quartz (SiO2) (space group P3_221, No. 154), F–P defect pair (F_O–P_Si), charge 0, C1 symmetry, local vibrational mode: the 3rd highest of 3, mostly of atoms other than the defect's P and F, in a phonon gap / HSE06 at r²SCAN's lattice (remark: its lab check passed, but had no case like this) / harmonic wavenumber ν̃ 933 cm⁻¹
β-Si3N4(0001) covered with NH2 (6.0 nm⁻²) and NH (6.0 nm⁻²), band of the antisymmetric N-H stretch of weakly hydrogen-bonded NH2 bonded to Si (one mode per cell) at the reacting site after the step N-H* + SiMe2(NMe2)2 → N-SiMe(NMe2)2* + CH4, in-plane cell area of 1.5 nm² / GGA-PBEsol (remark: such values missed their lab check in r2SCAN+rVV10; the product may have lower forms) / band position (harmonic approximation) 3463 cm⁻¹
corundum (Al2O3), C–Ga defect pair (C_O–Ga_Al), charge -2, C1 symmetry, local vibrational mode: the highest of 2 / HSE06 at r²SCAN's lattice (remark: its lab check passed, but had no case like this; the structure may be metastable in r2SCAN) / harmonic wavenumber ν̃ 1004 cm⁻¹
otherwise H-covered Si(110), band of the Si-H stretch of SiH2 bonded to Ge and Si (2 modes per cell) at the reacting site after the step Si2H6(g) → Si2H5* + H* (at two bonded surface atoms (bare Ge and bare Ge)), 1.3 nm² cell / rev-vdW-DF2 (remark: the product may have lower forms) / mean harmonic wavenumber weighted by IR intensity 2100 cm⁻¹
monoclinic ZrO2 (space group P21/c), Si on Zr's site next to interstitial H, charge +1, C1 symmetry, local vibrational mode: the 5th highest of 6, mainly a stretch of O-Si / r²SCAN (remark: its lab check passed, but had no case like this) / harmonic wavenumber ν̃ 869 cm⁻¹ / harmonic LVM frequency ω with ³⁰Si instead of ²⁸Si as the defect Si atom 857 cm⁻¹ / ¹⁸O-labelled mode wavenumber in the harmonic approximation (label replacing one ¹⁶O at 1.65 Å from the Si of the defect) 850 cm⁻¹
4H-SiC (space group P6_3mc, No. 186), Sc–H defect pair (Sc_Si–H_i), 4H polytype, charge -2, Cs symmetry, local vibrational mode: the 3rd highest of 3 / RPBE at r²SCAN's lattice / vibrational wavenumber in the harmonic approximation using a cell with 96 sites and a single k point 1250 cm⁻¹
monoclinic Ga2O3, Ca–H defect pair (Ca_Ga–H_i), charge 0, at a 6-fold site of Ga, C1 symmetry, local vibrational mode: the 3rd highest of 3, a bend or wag of H across its bond to O / RPBE at r²SCAN's lattice / vibrational wavenumber in the harmonic approximation using a cell with 80 sites and a single k point 996 cm⁻¹
H–Ge(100)(2×1) with one Ge–H bond per dimer atom, band of the bend of GeH bonded to three Ge (4 modes per cell) at the reacting site before the step Ge-H* + HfCl4 → Ge-HfCl3* + HCl, in-plane cell area of 1.3 nm² / r²SCAN+rVV10 / mean harmonic wavenumber weighted by IR intensity 556 cm⁻¹ / harmonic wavenumber after deuteration (H → D) 397 cm⁻¹
monoclinic HfO2, C on the O site (C_O), charge +4, at a 3-fold site of O, C1 symmetry, local vibrational mode: the 2nd highest of 3, mainly a stretch of O-C / HSE06 at r²SCAN's lattice (remark: its lab check passed, but had no case like this) / harmonic wavenumber ν̃ 1245 cm⁻¹
AlN(10-10), with one NH2 on each top Al and one H on each top N, band of the rock of CH2 bonded to C and N (mixed with the rock of CH3 bonded to C; rock of CH3 bonded to N; the higher in wavenumber of 2 such; one mode per cell) at the reacting site after the step N-H* + Hf(NEtMe)4 → N-Hf(NEtMe)3* + HNEtMe, 0.9 nm² cell / r²SCAN+rVV10 (remark: noisy force constants; the product may have lower forms) / band position (harmonic approximation) 1159 cm⁻¹
wurtzite GaN (space group P63mc), B on Ga's site, charge 0, C3v symmetry, local vibrational mode: the highest of 4, 2-fold degenerate / r²SCAN (remark: may lie within the host's longitudinal optical band) / harmonic wavenumber ν̃ 761 cm⁻¹ / ω_harm (defect B: ¹¹B → ¹⁰B) 776 cm⁻¹